{"compound": "amorphous Ga-Zn oxide (Ga:Zn = 1:5)", "system": "Zn atom (bonded to 4 O at 1.94 to 2.06 Å) (the lower in coupling of 2 such), defect-free, quenched sample 4", "method": "LAK on r2SCAN geometries", "remark": "such values missed their lab check; a learned potential made the glass; the sign means little, as η is near 1", "QCC C_Q for Zn-67 [MHz]": -17.3}
{"compound": "sapphire (Al2O3)", "system": "complex formed by nitrogen replacing oxygen and a copper interstitial, charge +1, spin 1/2, about C1 symmetry, nucleus: Cu with 1 N at 1.90 Å, 5 O at 1.96 to 2.05 Å and 2 Al at 2.22 to 2.25 Å, part of the defect and with the most spin", "method": "HSE06", "remark": "transition-metal guests' couplings missed their lab check; much of the isotropic part may be the PAW potential's error; the orbital term is left out, and may be large", "principal value of A(⁶³Cu) closest to zero [MHz]": -262, "middle-magnitude principal ⁶³Cu HFCC [MHz]": -387, "principal value of A(⁶³Cu) with the largest magnitude [MHz]": 459, "⁶³Cu Fermi contact term due to core polarisation [MHz]": -180}
{"compound": "CH2C(C)CH* → CH2CC* + CH* on the Al/Cu-terminated θ-CuAl2(101) surface", "method": "RPBE//rev-vdW-DF2", "remark": "not checked against measurements", "ΔE of reaction with adsorbates at infinite separation [eV]": 0.74}
{"compound": "amorphous In-Ga-Zn oxide (In:Ga:Zn = 5:1:6)", "system": "H atom (neighbours In at 1.77 Å (which has 5 O), In at 1.90 Å (5 O); nearest O at 2.20 and 2.55 Å) at interstitial H (charge -1; as H on metal; nearest metals In at 1.8 Å, In at 1.9 Å, In at 2.8 Å, Ga at 3.1 Å and In at 3.5 Å)", "method": "r2SCAN", "remark": "such values missed their lab check, which had only other elements; a learned potential made the glass; usually not the lowest form at this charge; includes a lasting rearrangement of the glass", "²H NMR quadrupolar coupling parameter C_Q [MHz]": 0.066, "EFG asymmetry parameter η": 0.30}
{"compound": "SiMeCl3 adsorbed on bare monoclinic HfO2(-111)", "system": "coverage 0.76 per nm², reacted: split into SiCH3Cl2 (on Hf and O) and Cl (on Hf), 1 Si-Cl bond opened", "method": "HSE06-D3//r2SCAN+rVV10", "remark": "not checked against measurements; other products may be lower", "reactive chemisorption energy, gas-phase reference (negative = exothermic) [eV]": -3.16}
{"compound": "Ge(111):H (1 ML H on the top Ge atoms) after adsorption of 1.6 O per nm²", "system": "reaction H2O(g) → O(surface) + H2(g), 1.25 nm² cell", "method": "RPBE//r2SCAN+rVV10", "remark": "r2SCAN+rVV10 missed its lab check on metals", "ΔE_r averaged over coverage from 0 to this value [eV]": 0.07}
{"compound": "the reaction Si3H8* → SiH3SiH2SiH2* + H* on Si-terminated PtSi(011) (axes b < a < c) precovered with 15.8 Si per nm²", "system": "1.58 nm² cell", "method": "RPBE//rev-vdW-DF2", "remark": "the search may have missed a lower arrangement of the layer; the reactant is unbound in this method, so this means little", "forward activation barrier from the adsorbed reactant [eV]": 0.74}
{"compound": "reaction Rh(acac)(cod)* → Rh(cod)* + acac* on Rh(211) precovered with 1.1 acac per nm²", "system": "1.78 nm² cell, acac: acetylacetonate, cod: 1,5-cyclooctadiene", "method": "rev-vdW-DF2", "remark": "this method missed its lab check on clean surfaces' barriers; the barrier may be far too high, as the path may not begin at the reactant's lowest pose", "forward activation barrier from the adsorbed reactant [eV]": 1.58, "TS energy vs. gas-phase reactant [eV]": -1.90}
{"compound": "CH3OH* dissociation to CH3* + OH* on Mo5Si3(110)-Si", "method": "harmonic transition-state theory on r2SCAN+rVV10//rev-vdW-DF2", "remark": "the same calculation in rev-vdW-DF2 missed its lab check on barriers; a structure isn't fully relaxed", "log10 k_f(200 °C) in s⁻¹": 5.4, "log10 k_f(300 °C) in s⁻¹": 6.9, "log10 k_f(400 °C) in s⁻¹": 7.9, "log10 of the reverse rate constant in s⁻¹ at 300 °C, per site at unit coverages": -6.5, "log10 of the reactive sticking coefficient at 300 °C": -3.6}
{"compound": "monoclinic indium gallium zinc oxide InGaZnO4", "space_group": "P2/m", "system": "rhenium replacing gallium, Ga and Zn ordered in rows, charge +1, spin 3/2, about C1 symmetry, nucleus: In with 6 O at 2.13 to 2.25 Å, 3.7 Å from the atom with the most spin", "method": "DD-PBE0 on HSE06 geometries", "remark": "the sign means little, as η is near 1", "¹¹⁵In nuclear quadrupole coupling constant [MHz]": -167}
{"compound": "rhombohedral LaAlO3", "space_group": "R-3c", "system": "Cr on Al's site, in its lowest form at each charge", "method": "r2SCAN", "remark": "rough, as the host's stress is far from linear; the supercell may bias an open shell's anisotropy; not checked against measurements", "lowest principal value of the elastic dipole tensor for q = +2, E_F = E_VBM (positive = expansive) [eV]": 0.4, "median eigenvalue of P_ij for q = +2 and E_F = E_v (positive = lattice expansion) [eV]": 2.5, "P_max(q = +2, E_F = E_VBM), largest eigenvalue of the elastic dipole tensor (positive = expansion) [eV]": 3.4}
{"compound": "the reaction CH3OH* → CH3* + OH* on Mo(321) precovered with 10.8 F per nm²", "system": "1.11 nm² cell", "method": "rev-vdW-DF2", "remark": "this method missed its lab check on clean surfaces' barriers; a structure isn't fully relaxed", "forward activation barrier from the adsorbed reactant [eV]": 1.14, "E_TS − E(separately adsorbed products) [eV]": 2.09, "TS energy vs. gas-phase reactant [eV]": 0.50, "transition-state destabilization relative to the clean surface, both energies referenced to the gas (positive = less stable) [eV]": 0.75}